First-principles data

GFN1-xTB (tight binding) gives TiWS3Se (P3m1) a bulk modulus K of 56 GPa.

DFT-PBEsol gives ordered Ta0.5Nb0.5Sb (Cm, #8) a bulk modulus K of 144 GPa.

EAM (force field) predicts that Fe3Pt4Ni5 (Pmmm, #47) has a bulk modulus K of 193 GPa.

DFT-PBE predicts that Cu (Fm-3m) has a bulk modulus K of 145 GPa. Experimentally, it has a bulk modulus of 140 GPa (fcc).

rigid-ion Morse (force field) predicts that Mg2Zn5O7 (Cm) has a bulk modulus K of 142 GPa.

MACE-MPA-0 (machine-learned potential) predicts that Sn4SeSTe2 (P2/m, #10) has a bulk modulus K of 43 GPa.

PET-MAD-S 1.6 (machine-learned potential) gives HfNb3N4 (R-3m) a bulk modulus K of 246 GPa.

PET-OMat-S (machine-learned potential) predicts that Zr2PtNi (P4/mmm, #123) has a bulk modulus K of 145 GPa.